First-principles data

[r²SCAN+rVV10] one Cu atom on a suspended 1H-MoS2 monolayer having a single upper-face S vacancy, with 4% biaxial tensile strain, relaxed adsorption geometry, approach from above: Bader charge of Cu = 0.05 e, Hirshfeld moment of Cu = 0.11 μB, net spin moment = 1 μB, shortest Cu-Mo distance = 2.60 Å
[RPBE//rev-vdW-DF2] scission of chemisorbed SiHCl2 into adsorbed SiCl2 and adsorbed H on CsCl-type RuSi(110) with Ru/Si termination: activation barrier from the adsorbed reactant = 0.50 eV
[CCSD(T)//ωB97X-D3(BJ)] gas-phase negative ion formation via e⁻ + SeOCl → SeCl⁻ + O (remark: not checked against measurements): thermochemical threshold energy at 0 K = 1.49 eV
[rev-vdW-DF2//r²SCAN+rVV10] beta-ZrF4 (100), ligand transfer F* + SiCl2(CH3)2 → Cl* + SiFCl(CH3)2, which hands Cl to a top Zr atom (originally bonded to 6 F), lateral cell area of 1.54 nm² (remark: not checked against measurements): adsorption energy before reaction (negative if bound) = -0.67 eV, reaction energy (from the separated reactants to the separated products) = -0.15 eV, reaction energy (from the separated reactants to the adsorbed products, before desorption) = -0.61 eV, desorption energy of the gaseous product = 0.46 eV
[harmonic transition-state theory on RPBE//rev-vdW-DF2] the reaction Ni(dmap)2* + H* → Ni(dmap)* + Hdmap* on Si-terminated NiSi2(111), Hdmap: 1-dimethylamino-2-propanol, dmap: 1-dimethylamino-2-propoxide (remark: the path may rise further; only an estimate, as no saddle converged): log10 of the forward rate constant in s⁻¹ (200 °C, per site at unit coverages) = -2.4, log10 of the forward rate constant in s⁻¹ (300 °C, per site at unit coverages) = 0.2, log10 of the forward rate constant in s⁻¹ (400 °C, per site at unit coverages) = 2.0, log10 of the backward rate constant in s⁻¹ (300 °C, per site at unit coverages) = -19.3
[r²SCAN on r²SCAN+rVV10 geometries] Mo(110)-(2×1) with 0.5 ML of O in threefold hollow sites, reacted SiHMe3 (split into C3H9Si (on O) and H (on Mo)), surface coverage 0.89 nm⁻² (remark: other products may be lower): work function with the adsorbate = 4.36 eV
[DD-r²SCAN] silicon, complex formed by the vacancy and a Cl interstitial, spin state with total moment 0 μB for defect charge +1 and 1 μB for defect charge 0 (remark: may be a broken-symmetry spin state; other motions may carry the capture; such barriers missed their lab check, and real ones can be far lower): Marcus capture barrier (electron capture at charge +1) = 0.17 eV
[HSE06-D3//r²SCAN+rVV10] AlMe3 adsorbed on the bare (10-10) surface of GaN, molecularly adsorbed at 1.01 per nm² (remark: not checked against measurements; partly dissociated, with a bond stretched by over 18%; at best metastable, as a reacted form is lower in r2SCAN+rVV10): adsorption energy (against half a free Al2Me6 molecule) = -2.08 eV
[rev-vdW-DF2] AlHI2(ads) → AlI2(ads) + H(ads) on NiAl(110) with mixed Al/Ni termination: Al-H distance in the transition state (breaking bond) = 2.45 Å, magnitude of the transition state's imaginary frequency (rigid slab) = 348 cm-1, net Bader charge on the adsorbate in the transition state = 0.04 e, zero-point correction to the forward barrier = -0.06 eV
[CCSD(T)//ωB97X-D3(BJ)] AlF + NH2 dissociation channel of the isolated AlF(NH2) molecule (remark: not checked against measurements): bond dissociation energy at 0 K = 2.33 eV
[r²SCAN-D4//PBE0-D3(BJ)] gas-phase reaction [MgPh2]2 → 2 MgPh2 (remark: not checked against measurements): dissociation enthalpy at 298 K = 154.8 kJ/mol
[GGA-PBEsol] ZnO (wurtzite), Ca content 25% of cation sites, (0001) layer biaxially strained by 0%, one quasi-random Zn36Ca12O48 structure, one polar domain (remark: the same calculation in r2SCAN+rVV10 missed its lab check): piezoelectric constant d33,f of a clamped film (along its normal) = 12.79 pm/V